DFT results

formula	case	theory	remark	quadrupole coupling C_Q of ¹⁷O [MHz]
a-InGaZnO4 (cooling rate 3 K/ps)	O atom (bonded to 2 In and 2 Zn at 2.04 to 2.19 Å), defect-free, melt-quenched sample 7	LAK on r2SCAN geometries	such values missed their lab check; a learned potential made the glass	1.14